Calculated properties

## (Ba, Zr) co-substituted perovskite SrTiO$_{3}$ (1 Ba on Sr sites and 1 Zr on Ti sites per 8 formula units), one quasi-random cell, stress-free, space group R3
r2SCAN+rVV10 results
remark: not checked against measurements
avg. bond distance for Zr: 2.061 Å
shortest Zr bond length: 2.052 Å
effective coordination number (ECoN) of Zr: 6
largest Zr displacement magnitude u$_{max}$ from ideal positions: 0.03 Å
largest O displacement magnitude u$_{max}$ from ideal positions: 0.28 Å